RbAgHgSe2 (I-4m2, No. 119) / HSE / theoretical band gap 0.94 eV
Ag2AlGaO4 (R-3m, No. 166) / HSE / theoretical band gap 2.40 eV
Ba2PbZr3O9 (C2), +3.6% biaxial strain in the (100) plane / rMGGAC / theoretical band gap 3.69 eV
C14H8AgP6O2 (P-1, No. 2), under an applied pressure of 3 GPa / BEEF-vdW / theoretical band gap 0.00 eV
Be2Sn2P3Sb (C2), on the lattice of Be2Sn2P3As / r2SCAN+SOC / theoretical band gap 0.42 eV
Ge2SiN4 (I-42d, No. 122), -2% [001] uniaxial strain / evGW0@PBEsol / theoretical band gap 4.52 eV
HfTi2Pt4Sb4 (Ama2, No. 40) / r²SCAN / theoretical band gap 0.99 eV
Cd4SnSiO8 (P2/m, No. 10), under an applied pressure of 1.5 GPa / LAK / theoretical band gap 1.29 eV
Mo4GaTe4Se4 (F-43m, No. 216) / LDA / theoretical band gap 0.00 eV
HfRuSi (P-62m, No. 189) / WC / theoretical band gap 0.00 eV
MnWS2Se2 (P-3m1, No. 164) / PBEsol+SOC / theoretical band gap 0.00 eV
C4N5Te3 (P-1, No. 2) / HSE06+D3(BJ) / theoretical band gap 0.00 eV
AlGeTaO6 (P4_2nm, No. 102), +2% [001] uniaxial strain / r2SCAN0 / theoretical band gap 4.75 eV
TaWN2 (P-6m2, No. 187), ε_biax = -2.4% in the (0001) plane / r²SCAN / theoretical band gap 0.00 eV
Li7TaO6 (R3), +0.5% biaxial strain in the (10-10) plane / r²SCAN / theoretical band gap 4.97 eV
Ca3SrNb2O9 (P-3m1, No. 164) / AM05 / theoretical band gap 3.01 eV